Calculated properties

PBEsol gives Mg_2 on θ-TaN(0001) terminated by 1 ML NH at the next N sites (lowest form found, unreacted with the surface) (remark: the same calculation in r2SCAN+rVV10 missed its lab check; an idealized termination) a binding energy per atom against isolated adatoms (positive if bound) of -0.04 eV, an energy to detach one atom as an isolated adatom of -0.09 eV, an energy per atom relative to the bulk metal of 0.07 eV and a binding energy per atom against free atoms (positive if bound) of 1.65 eV. r²SCAN molecular dynamics predicts that the recoil ejection of Cl from the surface of initially clean a-InGaZnO4 carrying 0.9 HCl per square nanometre (kick along the outward normal to the Cl atom, which has 2 Cl-Zn bonds to the surface and is outermost, 1.16 nm² cell at 0 K) (remark: not checked against measurements; the fragment may still share charge with the slab where its flight was stopped; a learned potential made the glass) has an outward kinetic energy left to the Cl once it has escaped (estimated after a recoil of 4.865 eV) of 0.12 eV. HSE06-D3(BJ)//r²SCAN+rVV10 gives the etch step Cl(g) → Cl (on its neighbour Si), with none of the surface's bonds parted (the first reaction of Cl• near the Si-Si back bond of (*GeCl)(*Si)2SiCl) on (100)-(2×1) Si0.5Ge0.5 with one Cl on each dimer atom (near the site: one Si atom starts bonded to Si at 2.35, Ge at 2.38, Ge at 2.40, Ge at 2.40 Å, 1.22 nm² cell) (remark: this method missed its lab check on barriers; another bond may react more easily; its electronic state is in doubt; one random arrangement of the alloy; semilocal DFT tends to lower or remove radicals' barriers; the etchant has already bound at the start; the saddle may be that of another motion; without the halogen atom's spin-orbit coupling) a transition-state energy (relative to the separated reactants) of -1.31 eV. r²SCAN-D4//ωB97X-D3(BJ) gives the gas-phase protolysis Ta(CH3O)3F2 + CH3OH → Ta(CH3O)4F + HF (remark: the same calculation in ωB97M-V missed its lab check on activation energies; the saddle lies below the separated products; a lower saddle may exist) an activation enthalpy at 298 K (from separated reactants, singlet path) of -0.2 kJ/mol. binary-encounter-Bethe (BEB) theory on G0W0 levels//ωB97X-D3(BJ) gives gaseous CrBr3 (name: chromium tribromide) (remark: not checked against measurements) a total electron-impact ionization cross section at 12 eV of 0.577 Å², a total electron-impact ionization cross section at 15 eV of 3.28 Å², a total electron-impact ionization cross section at 20 eV of 7.18 Å², a total electron-impact ionization cross section at 30 eV of 11.9 Å², a total electron-impact ionization cross section at 50 eV of 15.2 Å² and a total electron-impact ionization cross section at 70 eV of 15.7 Å². r²SCAN+rVV10//rev-vdW-DF2 predicts that the reaction Al(C2H5)(MeCp)* → Al(C2H5)* + (MeCp)* on Al-terminated D023-ZrAl3(110) (remark: this method puts whole depositions too far uphill) has a reaction energy (each species adsorbed separately) of -0.32 eV. RPBE ΔSCF on r²SCAN+rVV10 geometries gives a Zn atom (in C2H5Zn; bonded to C, and to 5 Cu of the surface) of the adsorbed product of the step ZnEt2 → ZnEt* + Et* on adsorbate-free Cu(110) (coverage 0.93 per nm²) (remark: its lab check passed, but had no case like this; its calibration, in a metal, may not carry over; the product may have lower forms) a core-level Zn 2p3/2 binding energy (from the Fermi level, calibrated to one measured line) of 1021.08 eV. ωB97M-V//ωB97X-D3(BJ) gives gaseous La(NH2)(OEt)2 (name: amidodiethoxolanthanum) (remark: not checked against measurements) a vertical ionization energy of 8.39 eV, an adiabatic ionization energy of 7.48 eV, a vertical electron affinity of 0.18 eV, an adiabatic electron affinity of 0.28 eV and an anion vertical detachment energy of 0.41 eV. ωB97X-D3(BJ) predicts that the transition state of the gas-phase protolysis Rh(MeCp)(chd) + HCOOH → Rh(HCOO)(chd) + MeCpH (singlet path; MeCpH: 1-methylcyclopentadiene, chd: 1,3-cyclohexadiene) has a magnitude of the imaginary frequency of 1526 cm-1 and a total Hirshfeld charge on the first reactant's atoms of 0.14 e. a mean-field microkinetic model on optB88-vdW//rev-vdW-DF2 (worse than guessing on published processes) predicts that the Pt(acac)2/N2H4 thermal ALD process for Pt on Pt(111) (doses: 10 Pa for 2 s then 100 Pa for 10 s, with 5 s purges, acac: acetylacetonate) (remark: this model missed its lab check; the model has no sink for the precursor's carbon, so any that stays limits growth; no sign that the precursor is stable) has a highest temperature of the ALD window (scanned from 50 to 400 °C) of 375 °C. r2SCAN gives an Al dopant on a Zr site next to a La dopant on a Zr site in monoclinic ZrO2 (charge -2, atom: Al with 6 O at 1.84 to 2.11 Å, part of the defect) a Bader charge of Al (ground state) of 2.52 e. r²SCAN+rVV10 gives the reaction S-H* + ZnEt2 → S-ZnEt* + C2H6 (first ligand exchange) on Ge(100)-(2×1):SH,H with one SH and one H per dimer and the SH groups aligned along one side of the row (1.28 nm² cell) (remark: not checked against measurements) an adsorption energy before reaction (negative if bound) of -0.66 eV, a reaction energy (from the separated reactants to the separated products) of -1.83 eV, a reaction energy (from the separated reactants to the separated products, at the best site found) of -1.96 eV, a reaction energy (from the separated reactants to the adsorbed products, before desorption) of -2.05 eV and a desorption energy of the gaseous product of 0.22 eV.